A Cl atom (in ClH2Si; bonded to Si) of the adsorbed product of the step SiH2Cl2 → SiH2Cl* + Cl* on bare Ta(110) (coverage 0.81 per nm²) was studied in r2SCAN+rVV10 (remark: the product may have lower forms), where its length of the Cl–Si bond equals 2.05 angstrom and its perpendicular height above the outermost heavy atom of the adsorbate-free substrate equals 3.9 angstrom.
An O atom (bonded to 3 In; 3.72 Å from the defect) at an O vacancy (charge 0; the missing O was bonded to 3 In; nearest metals In at 1.8 Å, In at 1.9 Å, In at 2.4 Å, Zn at 3.0 Å and In at 3.8 Å) in amorphous indium-zinc oxide (5:1 In:Zn) was studied in HSE06 on r2SCAN geometries (remark: such values missed their lab check; a learned potential made the glass), where its C_Q (e²qQ/h) of ¹⁷O equals 5.08 MHz.